Simulation summary

When trigonal TiTl2LiCl6 (10-10) (P-3m1, #164) (thickness t = 17.8 Å) is calculated with MS-PBEl, the net magnetic moment is 0.1 μB/atom. When the (0001) surface of MnAu3 (P63/mmc) (11.7 Å film) is calculated with DFT (r2SCAN) (remark: not the ground state), the net magnetic moment is 1.2 μB/atom. When Li2Mn3Te4 (Cm) is calculated with rev-vdW-DF2, the net magnetic moment is 1.6 μB/atom. When orthorhombic In2AlCo3Ir3Hf3 (Imm2, #44) is calculated with vdW-DF2, the net magnetic moment is 0.3 μB/atom. When cubic GaFeMn2 (110) (F-43m, #216) (thickness t = 4.0 Å) is calculated with HISS, the net magnetic moment is 2.8 μB/atom. We ran DFT (r2SCAN) on TiVWFe5Co4 (P1) (remark: doubtful) and found that its net magnetic moment is 0.9 μB/atom. We ran DFT (r2SCAN) on monoclinic Sn2MnV2Si4 (C2, #5) and found that its net magnetic moment is 0.1 μB/atom. When triclinic FeAuF6 (P-1, #2) is calculated with r2SCAN+rVV10, the net magnetic moment is 0.6 μB/atom. When tetragonal RuMnTa2 (110) (P4/mmm, #123) (thickness t = 6.5 Å) is calculated with DFT (r2SCAN), the net magnetic moment is 0.1 μB/atom. When Ag4Ni5 (C2/m) is calculated with DFT (r2SCAN), the net magnetic moment is 0.3 μB/atom. When orthorhombic Ag7Co (Fmmm, #69) is calculated with HSE12s, the net magnetic moment is 0.3 μB/atom. When NaCl-type gadolinium monobismuthide is calculated with hybrid DFT (HSE06), the net magnetic moment is 3.5 μB/atom.